DFT results

Task: estimate the DFT (r2SCAN) result for In3GaPSb3 (Pm).
Answer: lowest optical phonon at the zone centre (negative if imaginary) 31.39 cm⁻¹

Q: What does DFT (PBEsol) give for intermetallic Zr2TaRu6Zn3 (Cmmm)?
A: The density of states within about 0.4 eV of the Fermi level is 0.841 states/eV per atom, the shear modulus (Hill average) is 88.44 GPa, the Young's modulus (Hill average) is 233.3 GPa, the Poisson's ratio (Hill average) is 0.319, the longitudinal speed of sound in a polycrystal is 5.522 km/s and the transverse speed of sound in a polycrystal is 2.846 km/s.